Computed values

Crystal, Symmetry, System, Method, Result
Ti6O, "P-31m, No. 162", uniaxial [0001] strain of +2.4%, PBEsol, DOS within ~0.2 eV of EF 0.797 states/eV per atom; strain energy 6.255 meV/atom; tension-positive uniaxial stress 5.384 GPa
Au2Cu, I4/mmm, -, r²SCAN, DOS within ~0.2 eV of EF 0.256 states/eV per atom; average Fermi velocity 11.04 10⁵ m/s; direction-averaged Drude plasma frequency 8.407 eV; in-plane Drude plasma frequency 8.538 eV; Drude plasma energy ħω_p along the c axis 8.138 eV; orientationally averaged ρλ figure of merit 8.684 10⁻¹⁶ Ω m²
ScZr3Ge2, P-4m2, -, AM05, DOS within ~0.2 eV of EF 0.813 states/eV per atom
Ba2Ir, "P6_3mc, No. 186", -, HSE06, DOS within ~0.2 eV of EF 0.580 states/eV per atom
NbCuRhAl, "P4mm, No. 99", -, HSE06, DOS within ~0.2 eV of EF 0.487 states/eV per atom; average Fermi velocity 4.658 10⁵ m/s
HfRh, "Pmma, No. 51", -, HSE03+SOC, DOS within ~0.2 eV of EF 0.621 states/eV per atom; average Fermi velocity 5.274 10⁵ m/s
SrAg2GaZn, Imm2, -, BEEF-vdW, DOS within ~0.2 eV of EF 0.487 states/eV per atom
Ca2Pd3Si, "R-3m, No. 166", -, PBEsol, DOS within ~0.2 eV of EF 0.341 states/eV per atom
BaRhNiGa2, "I-4m2, No. 119", -, LDA (VWN), DOS within ~0.2 eV of EF 0.408 states/eV per atom
ZrNbNiSi3, "Amm2, No. 38", -, r²SCAN, DOS within ~0.2 eV of EF 0.492 states/eV per atom
ErScO2, "R-3m, No. 166", -, WC, DOS within ~0.2 eV of EF 3.826 states/eV per atom; average Fermi velocity 0.380 10⁵ m/s; spin polarisation near the Fermi level -95.15 %; maximum local spin moment 2.635 μB
SiGe4C, "P3m1, No. 156", external pressure of 3 GPa, r²SCAN, DOS within ~0.2 eV of EF 0.070 states/eV per atom